interstitial H atom near the interface of a GeO2 layer on Ge(001), 7.7 Å into the Ge from interface 2, bonded to 2 Ge at charge +1, bonded to 1 Ge at charge -1; HISS (remark: one site in one model; a metastable level in HSE06; its depth differs with its charge; the same calculation in HSE06 missed its lab check); Fermi energy relative to the Ge VBM at which charge states 0 and -1 are equally stable: 0.49 eV
interstitial H near the interface of Al2O3 on Ge(001), 4.6 Å into the amorphous Al2O3 from interface 1, the upper (001) face of Ge against Al2O3, bonded to 1 O at charge +1, bonded to 2 Al at charge -1; r2SCAN (remark: one site in one model; one charge is only metastable; includes a wider rearrangement of the stack; the same calculation in HSE06 missed its lab check); Fermi energy relative to the Ge VBM at which charge states +1 and -1 are equally stable: 1.71 eV
a Ge vacancy near the interface of SiO2 on Ge(001), 3.4 Å into the Ge from interface 1, at a site bonded to 4 Ge; TASK (remark: one site in one model; one charge is only metastable; a nearby site is lower; a lower state of another sort isn't counted; not converged with the cell's size; the same calculation in HSE06 missed its lab check); Fermi energy relative to the Ge VBM at which charge states +1 and 0 are equally stable: -0.21 eV; Fermi energy relative to the Ge VBM at which charge states 0 and -1 are equally stable: -0.20 eV
oxygen vacancy near the HfO2/Ge(001) interface, 0.2 Å into the amorphous HfO2 from interface 2, the lower (001) face of Ge against HfO2, at a site bonded to 2 Ge + 1 Hf; HISS (remark: one site in one model; one charge is only metastable; includes a wider rearrangement of the stack; the carrier is trapped on other atoms nearby; the same calculation in HSE06 missed its lab check); Fermi energy relative to the Ge VBM at which charge states +1 and 0 are equally stable: -0.87 eV